Simulation summary

When Ag4MnCl7 (space group P1) is calculated with r2SCAN+U, the magnetic moment is 0.0 Bohr magnetons per atom.
We ran r2SCAN on BaSr2Zn (space group P4mm) and found that its magnetic moment is 0.0 Bohr magnetons per atom.
When MnRuO4 (space group I41md) is calculated with r2SCAN+U, the magnetic moment is 0.0 Bohr magnetons per atom.
We ran r2SCAN on KNa(O2)2 (space group P2/c) and found that its magnetic moment is 0.0 Bohr magnetons per atom.
When Y4C2P (space group Cmcm) is calculated with r2SCAN, the magnetic moment is 0.0 Bohr magnetons per atom.
When Ba2RhZn (space group P63/mmc) is calculated with r2SCAN+rVV10, the magnetic moment is 0.0 Bohr magnetons per atom.
We ran r2SCAN+U on Na2FeO3 (space group C2/m) and found that its magnetic moment is 0.0 Bohr magnetons per atom.
When La4ZnN2 (space group Cmcm) is calculated with r2SCAN, the magnetic moment is 0.0 Bohr magnetons per atom.
When Fe2TiO4 (iron orthotitanate) (space group Imma) is calculated with r2SCAN+U, the magnetic moment is 0.0 Bohr magnetons per atom. Experimentally, Fe2TiO4 (ulvöspinel, Fd-3m) has a saturation moment per atom of 0.029 μB (in a saturating field, approximate; weak net moment of a nominal antiferromagnet).
When Rb3Ge2H4 (space group C2/c) is calculated with r2SCAN+rVV10, the magnetic moment is 0.0 Bohr magnetons per atom.
When NpN (space group Fm-3m) is calculated with r2SCAN, the magnetic moment is 1.9 Bohr magnetons per atom. Experiment gives NpN (Fm-3m) a saturation moment per atom of 0.7 μB (NaCl type).
We ran r2SCAN on Li2NbO3 (space group P-1) and found that its magnetic moment is 0.0 Bohr magnetons per atom.